Simulation summary

Zr4Ti2AgIn (space group Pm, monoclinic) by PBEsol → volume 19.6 Å³/atom
CdZn4O5 (space group C2/m, monoclinic), fixed MgZn4O5 cell by DD-RSH-CAM → calculated band gap 3.76 eV
IrCuMg4 (space group P4/mmm, tetragonal) by PBEsol (remark: without LO-TO splitting) → highest zone-center phonon frequency 284 cm-1
TiGaSi (space group Cmcm, orthorhombic), -1.2% biaxial strain parallel to (001) by r2SCAN+SOC → density of states within about 0.2 eV of the Fermi level 0.479 states/eV per atom, energy relative to the unstrained cell 3.153 meV/atom, mean in-plane stress, positive in tension -2.944 GPa
SrYAgSe3 (space group Cmcm, orthorhombic) by PBEsol → volume 24.7 Å³/atom
chalcopyrite ZnSnAs2 (space group I-42d, tetragonal), -0.5% biaxial strain parallel to (001) by r2SCAN → energy relative to the unstrained cell 0.393 meV/atom, mean in-plane stress, positive in tension -0.493 GPa
MgZnGe2P4 (space group I-4, tetragonal) by PBEsol → volume 20.8 Å³/atom
Cd3Al3SbAs2Se3 (space group Cm, monoclinic) by rSCAN → mean electron effective mass 0.11 m_e